| Formula | System | Theory | Remark | Segregation energy from its most stable form, which pushes one Co off its site into an interstice, in bulk CoSi2 (negative if bound) (most stable site) [eV] |
|---|---|---|---|---|
| interstitial C at the Si-terminated CoSi2(111)/N-terminated WC-type TaN(0001) coincidence interface | area per solute 0.86 nm², supercell with 7:12 surface cells, rotation angle 10.9°, in-plane strains in TaN of -2.2% and -2.2% | r2SCAN | not checked against measurements; an idealized interface, with no sites tried inside the TaN; it's nearly two separate defects in one place; a lower structure may exist; the clean interface may be only metastable | -2.44 |
| interstitial carbon at the (113)[1-10] Σ11 symmetric tilt grain boundary of fluorite CoSi2 | 1 solute atom per 0.94 nm² | PBEsol | not checked against measurements; it's nearly two separate defects in one place | -0.69 |